First-principles data

Crystal & Symmetry & Functional & Remark & Result \\
\hline
I41/amd Sn(101) on C2/m NbAs2(10-1), fit 2 & - & r2SCAN+rVV10 & - & work of separation 1.08 J/m^2; shortest distance across the interface 2.72 Å; contact potential -1.03 eV \\
ferroelectric orthorhombic ZrO$_{2}$(110)/MgWO$_{4}$(110) stack & - & r2SCAN+rVV10 with HSE06 band edges & - & valence band discontinuity ΔE$_{v}$ (positive if higher in the film) 0.483 eV; conduction band discontinuity ΔE$_{c}$ (positive if higher in the film) 1.17 eV \\
Pd(111)/Mo$_{2}$C(111) stack & - & r2SCAN+rVV10 & - & work of separation 3.83 J/m^2; W$_{ad}$ (capped at 2γ_metal) 3.78 J/m^2; θ$_{c}$ 0 deg; interfacial distance 1.57 Å \\
lanthanum rhodium arsenide (LaRh$_{2}$As$_{2}$) & P4/nmm, No. 129 & DFT-r2SCAN & the magnetic order is undecided & maximum atomic magnetic moment μ$_{max}$ 0.35 Bohr magnetons; magnetization 0.00 T; Fermi-level spin polarization magnitude 0.00 %; min(E$_{non}$-FM) − E$_{FM}$ -1 meV per magnetic atom \\
W(110)/ZrO2-terminated BaZrO$_{3}$(001) stack & - & r2SCAN+rVV10 & this method failed a lab check: a work of adhesion's change between two substrates & work of separation 1.66 J/m^2; W$_{ad}$ (capped at 2γ_metal) 1.66 J/m^2; θ$_{c}$ 125 deg \\
LaPb$_{3}$(100)/Ca$_{2}$Ge(001) interface & - & r2SCAN+rVV10 & this method failed a lab check: work of separation & work of separation 1.13 J/m^2 \\
R-3m SrSn2As2(0001) on P63/mmc InSe(0001) & - & r2SCAN+rVV10 & - & shortest distance across the interface 3.81 Å; interface dipole potential step ΔV -0.502 eV \\
ZnTe(111)A/Bi$_{4}$Te$_{3}$(10$\bar{1}$4) interface, coincidence cell 2 & - & r2SCAN+rVV10 & - & work of separation 0.699 J/m^2; shortest distance across the interface 2.65 Å; interface dipole potential step ΔV 0.519 eV \\